Calculated properties

Formula; Space group; Case; Functional; Result
Ti2Ga5Ge; P4/nmm; -; r2SCAN; "crystal density 6.92 g/cm^3; energy relative to the most stable decomposition products 25 meV/atom; energy of cohesion 3.79 eV/atom; DOS at the Fermi level 0.27 per eV per atom"
LiGaNb2O4; P63/mmc, #194; -; r2SCAN; B0 152 GPa
Cs2K5Mo3O13; P2/c; -; r2SCAN+U; computed band gap Eg 1.9 eV
Ta6NbPdS; P4/nmm; (001) surface; rev-vdW-DF2; γ_surf 0.3 J/m2
BaCu10MnSb4S13; Fmm2, #42; -; HSE06; "computed smallest valence-to-conduction band separation at the same k-point 1.84 eV; crystal density 4.76 g/cm^3; energy relative to the most stable decomposition products 41 meV/atom"
Fe3Ni; P4/mmm; -; r2SCAN; "largest atom-resolved magnetic moment 3.02 μB; Js 2.33 T; abs(P(EF)) 64 %; lowest energy among non-FM spin configurations, referenced to FM 53 meV per magnetic atom"
Sc3IrO6; R-3, #148; -; r2SCAN; net magnetic moment μ 0.0 μB/atom
Zn3Ni2F14; R-3, #148; -; r2SCAN+rVV10; volume per atom 12 Å³ per atom
KScTeS; R3m, #160; -; r2SCAN+rVV10; net magnetic moment μ 0.0 μB/atom
W3Sb2O12; P-3m1, #164; -; r2SCAN; net magnetic moment μ 0.0 μB/atom
Cu4Te2SeS; I-42m, #121; -; r2SCAN+rVV10; volume per atom 21 Å³ per atom
SnV2Br6; P-1, #2; -; r2SCAN+rVV10; "largest atom-resolved magnetic moment 2.48 μB; Js 0.00 T; lowest energy among non-FM spin configurations, referenced to FM -104.6 meV per magnetic atom"
Li2SrS2; Pnma, #62; -; HSE06; "computed smallest valence-to-conduction band separation at the same k-point 3.90 eV; computed Eg (with SOC) 3.89 eV"
PtCuZn2; I4/mmm; -; r2SCAN; ΔEf -0.4 eV/atom
VRe3N2; P-6m2, #187; -; r2SCAN; net magnetic moment μ 0.0 μB/atom
(101) TlIn18Sb5S36 surface; Pm, #6; -; r2SCAN; γ_surf 0.2 J/m2